First-principles data

GGA-PBE run on ordered Cd0.75Zn0.25S0.5Te0.25Se0.25 (Pm, monoclinic), 2 + 2 superlattice (remark: doubtful: the gap is so narrow that the bands may be inverted) finished: electron band mass = 0.08 m₀
r²SCAN run on LiBiSn2O6 (lithium bismuth tin oxide) (R3, rhombohedral) finished: electron band mass = 0.76 m₀